Simulation summary

Formula & Space group & Case & Theory & Result \\
\hline
ordered Bi$_{2}$Se$_{0.5}$Te$_{2.5}$ & - & isolated sheet & GGA-PBE & E$_{vac}$ − E$_{VBM}$ 5.3 eV \\
LaRhSb & P-62m, no. 189 & - & MACE-MPA-0 (machine-learned potential) & V/N 23 A^3/atom \\